crystal	case	theory	remark	adsorption energy before reaction (negative if bound) [eV]	reaction energy (from the separated reactants to the separated products) [eV]	reaction energy (from the separated reactants to the adsorbed products, before desorption) [eV]	desorption energy of the gaseous product [eV]
α-quartz SiO2(10-10) with 7.6 vicinal silanols per nm²	etch step (*O)3Si(OH) + HF(g) → (*O)3SiF + H2O(g) (HF replacing OH), supercell cross-section 1.31 nm²	HSE06-D3(BJ)//r2SCAN+rVV10 with a CCSD(T) cluster correction	not checked against measurements	-0.58	0.03	-0.74	0.77